a-Ga-Zn-O (cation ratio Ga:Zn = 1:1), Ga atom (neighbours O at 1.85, 1.91 and 1.92 Å; nearest metal Ga at 2.91 Å; 1.83 Å from the defect) with the most spin in its sphere at an O vacancy (charge +1; the missing O was bonded to 1 Ga and 3 Zn; nearest metals Ga at 1.8 Å, Zn at 2.1 Å, Zn at 2.7 Å, Ga at 2.8 Å and Zn at 3.1 Å) by r2SCAN (remark: not checked against measurements; a learned potential made the glass; this method's Ga and In couplings were 30 to 70% too small in two measured radicals; the isotropic part lacks core polarization; this form is never the stable one in HSE06) -> a_iso for ⁶⁹Ga 2921 MHz, principal ⁶⁹Ga hyperfine coupling constant of smallest magnitude 2841 MHz, principal ⁶⁹Ga hyperfine coupling constant of intermediate magnitude 2844 MHz, ⁶⁹Ga hyperfine principal value (largest in magnitude) 3078 MHz
methylated amorphous SiO2 (a model of SiOCH), with 2.8 Si-CH3 and 1.4 OH per nm², carrying the product of O-H* + Ru(tmm)(CO)3 → O-Ru(CO)3(tmm·H)*, H2 adsorbed, 1.45 nm² surface unit cell by transition-state theory on HSE06-D3(BJ)//r2SCAN+rVV10 (remark: not checked against measurements; one patch of a glass that a learned potential made; the precursor's own reaction is doubtful; the slab may have a lower form) -> log10[k_des,mol (s⁻¹)] at 150 °C 12.7, log10[k_des,mol (s⁻¹)] at 250 °C 12.7, log10[k_des,mol (s⁻¹)] at 350 °C 12.7, log10[k_des,mol (s⁻¹)] at 450 °C 12.6